Computed values

formula  symmetry  system  functional  result
NiAu3  #123  -4.5% biaxial strain in the (001) plane, other dimensions held  DFT-PBEsol  lowest optical-branch frequency at the BZ center (negative for an imaginary mode) 89.95 1/cm
NaMgAsO4  #82  -  r²SCAN+D3(BJ)-ATM  lowest optical-branch frequency at the BZ center (negative for an imaginary mode) 149.6 1/cm; relative permittivity εr (electronic contribution, averaged over directions) 2.363; zero-frequency electronic refractive index (directional average) 1.537; extraordinary minus ordinary refractive index 0.009
CuSi  #71  at 5 GPa  DFT-HSE06  lowest optical-branch frequency at the BZ center (negative for an imaginary mode) 80.17 1/cm
Pb3InO  #221  -  SevenNet-0 (machine-learned potential)  lowest optical-branch frequency at the BZ center (negative for an imaginary mode) -129.7 1/cm